Computed values

Zr3CAs (space group Cmcm) | HSE (remark: doubtful: it includes the strain energy of another functional's geometry) | heat of formation: -1.14 eV/atom